Computed values

crystal  functional  distance to the nearest Pt atom (at the easiest hop's saddle) [Å]  height above the clean surface's outermost atom (at the easiest hop's saddle) [Å]  Bader charge (at the easiest hop's saddle) [e]  magnitude of its Hirshfeld spin moment (at the easiest hop's saddle) [μB]
Os monomer on Pt(100)  r2SCAN+rVV10  2.37  1.80  0.42  2.96